Simulation summary

r2SCAN run on Y7In3N2 in Cmmm, (010) face finished: surface energy σ = 0.66 J/m^2
r2SCAN run on Ru5Os4Ga3Al3Si9 in P-1, temperature: 300 finished: Γ_4ph/Γ_total of heat-carrying phonons at 300 K (r2SCAN, BTE) = 4.8 %, κ-weighted median phonon MFP (r2SCAN, BTE, 300 K) = 74.7 nm
r2SCAN run on cubic Hf3N4, (310) face finished: surface energy σ = 2.29 J/m^2
PBEsol run on PtHg2 in P4/mmm, (211) face finished: surface energy σ = 0.87 J/m^2
r2SCAN run on Pd2S in P42/nnm finished: magnetization M = 0.00 μ_B/atom
r2SCAN run on TaNbMn2Co4 in P4/mmm finished: volume per atom = 13.2 A^3/atom
r2SCAN run on LaGe3Sb3Se9S3 in R3c finished: magnetization M = 0.00 μ_B/atom
r2SCAN+rVV10 run on K2Na2InAl3Bi4Sb12 in Pm, temperature: 300 finished: r2SCAN BTE lattice thermal conductivity along c at 300 K = 0.44 W m⁻¹ K⁻¹
r2SCAN+rVV10 run on Rb3Bi2As5 in P41 finished: ρ = 4.84 g cm⁻³, cohesive energy Ec = 2.67 eV atom⁻¹
Ziman's formula (on r2SCAN's electron-phonon coupling, with PBEsol's spin-orbit correction) run on TiTaC2 in P4/mmm finished: phonon-limited (1/ρ)(dρ/dT) at T = 300 K = 0.455 % per K
harmonic phonons in HSE06+D3 (as a correction to r2SCAN+rVV10's) run on PbZrO3 in P21/c, element: Zr (remark: relaxed again to an a axis 7% shorter than its try's) finished: minimum Γ-point optical mode frequency with the HSE06 hybrid functional (imaginary modes negative) = 46 1/cm, highest Γ-point phonon frequency without LO-TO splitting (HSE06) = 743 1/cm, phonon ω_min over cell-doubling q (HSE06, < 0 if imaginary) = 17 1/cm, frequency of the most unstable phonon mode in HSE06 (negative, or 0 if all modes are stable) = 0 1/cm, phonon ω_max (HSE06) = 750 1/cm, average phonon frequency (HSE06) = 327 1/cm
r2SCAN+U run on FePtO2 in R-3m finished: calculated Eg = 0.00 eV